## Ta2MoN3 (Pmc21), V_{N}^{×} (next to 5 Ta), 24-atom cell, from the pure elements
r2SCAN+SOC results
remark: doubtful: it includes the strain energy of another functional's geometry
formation energy E_f: 3.36 eV

## Ti2NbMo5 (I4/mmm), Zr_{Nb}, 1 in 4
mBEEF results
electronic density of states near the Fermi level (within about 0.4 eV): 0.989 states/eV per atom

## CaZnPb(10-10) surface (P63mc), 12.2 Å film
DFT (PBEsol) results
surface formation energy: 1.06 J m-2

## Hf2Zr4Si3 (Amm2)
TM results
formation energy from the elements: -0.85 eV per atom

## Au4Ag5InSn2 (P3m1)
r2SCAN-L results
electronic density of states near the Fermi level (within about 0.4 eV): 0.305 states/eV per atom

## ordered Cs0.5Rb0.5Na2Ag3P2 (P2/m)
DFT (PBEsol) results
atomic volume: 23.5 Å³ per atom

## Cs2PbSn2Te4 (C2/m), Pb_{i}^{×}, 27-atom cell
DFT (r2SCAN) results
theoretical max. energy gap near EF: 0.659 eV
theoretical energy of the lowest unoccupied state relative to the highest occupied state: 0.659 eV

## InGaTe3 (P21/c)
r2SCAN-L results
theoretical band gap: 0.94 eV

## Sr2MnTe2F2 (P-4m2)
HSEsol results
theoretical max. energy gap near EF: 2.519 eV
theoretical energy of the lowest unoccupied state relative to the highest occupied state: 2.519 eV
maximum site-projected spin moment: 4.521 Bohr magnetons

## chalcopyrite AgGaS2, Ti_{Ag}, 1 in 8
DFT (r2SCAN) results
a: 5.740 angstrom
mean distance between the dopant and its 4 nearest neighbours: 2.472 angstrom
volume change per atom: 0.911 %

## Cd2ZnTe3(010) surface (Cc), 20.2 Å film
WC results
VBM depth below vacuum: 5.25 eV

## WSiC2 (R3m), Sb_{W} (site 2 of 4), 25% Sb
hybrid DFT (HSE06) results
electronic density of states near the Fermi level (within about 0.4 eV): 0.283 states/eV per atom

## Co2GaGe(110) surface (Fm-3m), 8.1 Å film
HSE12s results
remark: doubtful: the cells may be in different spin or electronic states, so their differences needn't come from the stated change
electron work function: 4.08 eV

## Al2CO (I-42d), H_{i}^{×}, 32-atom cell
TASK results
remark: doubtful
net spin magnetisation per cell: 0.324 Bohr magnetons
maximum site-projected spin moment: 0.007 Bohr magnetons

## MgCu2SiSe4 (Pmn21), Sb substituting for Se (site 1 of 3), 1 in 16
MACE-MPA-0 (machine-learned potential) results
substitution energy E_sub: 1.59 eV

## Fe3Ni4Ga (I4/mmm)
DFT (PBEsol) results
formation energy from the elements: -0.14 eV per atom

## Ni7PtCu (Fmm2)
SevenNet-l3i5 (machine-learned potential) results
Voigt–Reuss–Hill shear modulus: 74.72 GPa
Young's modulus E in the Hill approximation: 199.8 GPa
max. Γ phonon freq. (computed cell): 276.7 1/cm
enthalpy of mixing ΔH_mix from the I4/mmm end members Ni8Cu and Pt8Cu: -32.81 meV atom⁻¹
Hill-averaged Poisson ratio: 0.337
polycrystalline longitudinal sound velocity: 5.311 km/s

## ErV17B12 (P4/m)
r2SCAN+SOC results
electronic density of states near the Fermi level (within about 0.4 eV): 0.491 states/eV per atom
maximum site-projected spin moment: 2.817 Bohr magnetons
maximum absolute m_orb over all atomic sites: 2.534 Bohr magnetons

## AlB2-type YB2 (P6/mmm), (10-11) surface, 11.4 Å film
HSE12 results
remark: doubtful: it includes the strain energy of another functional's geometry
surface formation energy: 1.92 J m-2

## Ag5Al6 (C2/m), (001) surface, 13.3 Å film
DFT (r2SCAN) results
electron work function: 4.45 eV

## LaPdAlGaGe (C2)
DFT (r2SCAN) results
mean interatomic distance between aluminum and its 4 nearest neighbouring atoms: 2.525 angstrom

## InAl7P4As4 (Pm)
DFT (r2SCAN) results
a: 6.879 angstrom
lattice parameter b: 3.970 angstrom
c: 13.06 angstrom

## Ni8Sn2Sb (Immm)
PET-OMat-S (machine-learned potential) results
formation energy from the elements: -0.13 eV per atom

## ordered Sc0.25In0.5Al0.25N(100) surface (I-4), 12.0 Å film
DFT (r2SCAN) results
mean nearest-neighbour (NN) spacing: 1.972 angstrom
separation of the film's two opposite outermost atomic planes: 11.33 angstrom
shortest nearest-neighbor distance: 1.794 angstrom